First-principles data

Compound & Symmetry & Theory & Result \\
\hline
wurtzite TlAs & - & r²SCAN+rVV10 & net magnetization 0.00 μB/atom \\
GaCdPS & Pca2$_{1}$ & DFT (r2SCAN) & net magnetization 0.00 μB/atom \\
InCdSbTe & Pmn2$_{1}$ & DFT (r2SCAN) & E$_{f}$ -0.39 eV/atom \\
SnNiDy(1 0 1) surface & Pnma & RPBE & adsorption energy of atomic hydrogen at the GGA-RPBE level -0.73 eV; CO adsorption energy using the revised PBE functional of Hammer, Hansen and Nørskov -1.836 eV; E$_{ads}$(H) − E$_{ads}$(CO) (RPBE) 1.10 eV \\